Within r²SCAN ΔSCF on r²SCAN+rVV10 geometries, a surface Cu atom (bonded to 9 Cu, and to 2 C of the adsorbate; 0.1 Å above the adsorbate-free surface's top heavy atom; one of 2 alike) beside intact adsorbed C2H2 on clean Cu(111) (coverage = 1.14/nm2) is found to have a core-level Cu 2p3/2 binding energy (from the Fermi level, calibrated to one measured line) of 932.84 eV, a core-level Cu 2p3/2 binding-energy shift (relative to the substrate's own line) of 0.03 eV, an initial-state part of the Cu 2p3/2 shift (relative to the substrate's own line) of 0.19 eV and a final-state (screening) part of the Cu 2p3/2 shift (relative to the substrate's own line) of -0.16 eV.